Computed values

Li6AsBi (No. 187)
functional: DFT-PBEsol
remark: without LO-TO splitting
highest phonon wavenumber at q = 0 (without LO–TO splitting): 459 cm^-1

InAl4P4Sb (No. 160), (0001) biaxial strain, ε = +3%
functional: r2SCAN-L
calculated energy gap: 0.86 eV

Fr2NiF6 (Fm-3m)
functional: BEEF-vdW
effective mass of electrons: 4.72 m_e

CoNi7B4 (No. 35)
functional: PBEsol+DMFT
maximum PM-phase persistent d-shell moment: 0.390 μB
largest unscreened (instantaneous) d-shell local moment: 1.472 μB
quasiparticle mass renormalisation: 1.474

Nb2MoS2Se4 (No. 156)
functional: GFN1-xTB (tight binding)
remark: doubtful: it relaxed to a cell whose proportions differ from the given one's by over 8%
density of states within about 0.2 eV of the Fermi energy: 1.039 states/eV per atom

WCo5 (No. 65)
functional: DFT (LDA)
density of states within about 0.2 eV of the Fermi energy: 1.401 states/eV per atom
spin polarization near EF: -19.30 %
largest single-site spin moment (m_max): 0.962 μB

UFeAl (P-62m)
functional: mBEEF
remark: doubtful
magnetization M: 0.29 μB/atom

InSn2Sb3 (No. 8)
functional: DFT-PBEsol
volumetric mass density: 5.820 g/cc
mean nearest-neighbour distance: 2.856 Å
unit-cell edge length a: 9.283 Å
lattice constant b: 13.47 Å
lattice parameter c: 7.495 Å
∠(a, c) of the conventional cell: 119.1 deg